Calculated properties

orthorhombic AlAsSeZn in Pmm2, temperature: 300, grain: 20; Boltzmann equation in PET-MAD, on a structure that the potential relaxed and DFT didn't; mean lattice thermal conductivity in grains of 20 nm at 300 K by the Boltzmann equation in a learned potential 3.72 W/(m K)
trigonal Mg2SeTe in P3m1; DFT-HSE06; calculated least direct gap 2.66 eV; calculated band gap with spin-orbit coupling 2.38 eV
Ni2Be2P in P3m1; DFT-r2SCAN; resistivity at 300 K 14.8 μΩ cm
tetragonal Cu2Er2In in P4/mbm; DFT-r2SCAN; volume 20.2 Å³ per atom
rhombohedral CoNi3P8 in R-3, (01-12)-oriented surface, ISPIN = 1; DFT-r2SCAN; surface energy 1.48 J/m²
triclinic S3V in P1; DFT-r2SCAN; volume 22.2 Å³ per atom
6H-SiC in P63mc; strained cells' stresses (r2SCAN); longitudinal modulus, as AMSET was given it 498 GPa
hexagonal InPSSi in P63mc, start: r²SCAN, carriers: electrons; G₀W₀@r2SCAN, with spin-orbit coupling where it matters, averaged at 300 K, over all directions; mean electron mass by G0W0 0.40 mₑ
rhombohedral CaTe2Tl2 in R-3m, temperature: 300; Boltzmann equation in PET-MAD, on a structure that the potential relaxed and DFT didn't; share of the lattice thermal conductivity that is tunnelling between modes at 300 K by the Boltzmann equation in a learned potential 7.90 %; share of the heat-carrying phonons' scattering that is by four-phonon collisions at 300 K by the Boltzmann equation in a learned potential 16.6 %; free path beyond which half of the heat is carried at 300 K by the Boltzmann equation in a learned potential 10.0 nm; lattice thermal conductivity along a at 300 K by the Boltzmann equation in a learned potential 1.13 W/(m K); lattice thermal conductivity along b at 300 K by the Boltzmann equation in a learned potential 1.13 W/(m K); lattice thermal conductivity along c at 300 K by the Boltzmann equation in a learned potential 0.61 W/(m K)
trigonal GeSbTe in P-3m1; r2SCAN+rVV10; bulk modulus 24 GPa
CaPt3O6 in Immm, (021) surface; DFT-r2SCAN; surface energy 1.11 J/m²
monoclinic Se2Te2Y3 in C2/m; r2SCAN+rVV10; volume 29.3 Å³ per atom
CuInHfSe3 in Cmcm, (010) surface; r2SCAN+rVV10; surface energy 0.29 J/m²
BeSnP2 in I-42d; HSE06 with spin-orbit coupling where it matters, at 300 K; density-of-states mass of the electrons in HSE06 0.87 mₑ
monoclinic B3O12PaTa2 in C2/c, temperature: 300; DFT-r2SCAN; lattice thermal conductivity along c at 300 K by the Boltzmann equation in r2SCAN 15.14 W/(m K)
tetragonal BiLiS4Si in P4/nbm; r2SCAN+rVV10; density 3.98 g/cm³; energy above competing phases 52 meV/atom; cohesive energy 3.83 eV/atom
orthorhombic K5O in Cmcm; DFT-r2SCAN; formation energy -0.58 eV per atom
orthorhombic Mg2O8Ti3 in Pmn21; r2SCANh, of the electrons alone, at long wavelengths; birefringence 0.393; refractive index 2.066
MgZnO2 in P-4m2, (102) surface; DFT-r2SCAN; surface energy 1.69 J/m²
hexagonal AlBeY in P-6m2; DFT-PBEsol; formation energy -0.27 eV per atom
trigonal O18Rh11V in P3; r2SCAN+U; volume 10.5 Å³ per atom
hexagonal N4Ta3Ti in P-6m2; DFT-PBEsol; bulk modulus 334 GPa
orthorhombic Ag2BaGeTe4 in I222; derived from Boltzmann transport at a constant relaxation time (r2SCAN's bands fitted to HSE06's, with spin-orbit coupling), and from Boltzmann transport with scattering in proportion to the density of states (r2SCAN's bands fitted to HSE06's, with spin-orbit coupling); Seebeck coefficient without doping at 300 K on which both models agree 10 μV/K
tetragonal Al6YZr in P4/mmm; DFT-r2SCAN; density 3.95 g/cm³; energy above competing phases 27 meV/atom; cohesive energy 4.40 eV/atom; states at Fermi level 0.28 per eV per atom
triclinic Cd7MgTe16 in P-1, temperature: 300; Boltzmann equation in r2SCAN+rVV10; mean lattice thermal conductivity at 300 K by the Boltzmann equation in r2SCAN 0.76 W/(m K); lattice thermal conductivity in its worst direction at 300 K by the Boltzmann equation in r2SCAN 0.75 W/(m K); ratio of the best direction's lattice thermal conductivity to the worst's at 300 K by the Boltzmann equation in r2SCAN 1.04; mean width of the phonons, as a share of their frequency, at 300 K by the Boltzmann equation in r2SCAN 5.91 %; share of the lattice thermal conductivity that is tunnelling between modes at 300 K by the Boltzmann equation in r2SCAN 27.29 %
tetragonal BiNd2O2 in I4/mmm, (101)-oriented surface; DFT-PBEsol; work function 3.82 eV
CoBO3 in R-3c, temperature: 300; Boltzmann equation in r2SCAN; mean lattice thermal conductivity at 300 K by the Boltzmann equation in r2SCAN 68.54 W/(m K); lattice thermal conductivity in r2SCAN at 300 K in the worst direction 64.6 W/(m K); ratio of the best direction's lattice thermal conductivity to the worst's at 300 K by the Boltzmann equation in r2SCAN 1.09; mean width of the phonons, as a share of their frequency, at 300 K by the Boltzmann equation in r2SCAN 0.45 %; share of the lattice thermal conductivity that is tunnelling between modes at 300 K by the Boltzmann equation in r2SCAN 0.49 %
trigonal Cs2O3SW in P-3; DFT-r2SCAN; formation energy -2.05 eV per atom
orthorhombic Ag3AsNd in Cmme; BEEF-vdW; formation energy -0.44 eV per atom
Pb3Cu8ZnO8 in P2, temperature: 300; DFT-HSE06; lattice thermal conductivity in its best direction at 300 K by the Boltzmann equation in HSE06 3.35 W/(m K); mean lattice thermal conductivity with one isotope of each element at 300 K by the Boltzmann equation in HSE06 2.80 W/(m K); share of the heat-carrying phonons' scattering that is by four-phonon collisions at 300 K by the Boltzmann equation in HSE06 9.9 %; free path beyond which half of the heat is carried at 300 K by the Boltzmann equation in HSE06 56.0 nm; lattice thermal conductivity along a at 300 K by the Boltzmann equation in HSE06 3.30 W/(m K); lattice thermal conductivity along b at 300 K by the Boltzmann equation in HSE06 2.31 W/(m K)
orthorhombic Si4Ti5 in Pnma; DFT-r2SCAN; volume 15.1 Å³ per atom
trigonal N2SY3 in P-3m1; r2SCAN, for the best-conducting or the mean polarisation; energy of the lowest plasmon for the best-conducting or the mean polarisation 1.86 eV